With PET-MAD-S 1.6 (machine-learned potential), we obtain for HfNb₃N₄ (R-3m, #166) (pressure: 8 GPa) a volume of 10.7 A^3/atom.

Calculations on Li₆Hf₂O₇ (C2/c, #15) (-2.4% uniaxial deformation along [100]) with PBE yield a volume of 10.3 A^3/atom.